Calculated properties

Cd₈Hg₂Te₃SSe₆ in #6 by GGA-PBEsol -> theoretical E_gap 0.00 eV